## rhombohedral BeZrO₃ (space group No. 167), temperature: 300
GGA-PBEsol results
lattice thermal conductivity along the most conductive direction at 300 K from the Boltzmann transport equation with PBEsol: 11.93 W/m-K
phonon thermal conductivity κph in the direction of poorest heat conduction at 300 K calculated with PBEsol: 11.10 W/m-K
ratio of highest to lowest directional lattice thermal conductivity at 300 K from the Boltzmann transport equation with PBEsol: 1.08
average lattice thermal conductivity of the isotopically pure crystal at 300 K (BTE, PBEsol): 11.78 W/m-K
mean relative phonon linewidth at 300 K (BTE, PBEsol): 1.7 %
Λ50 (PBEsol phonon BTE, 300 K): 37.1 nm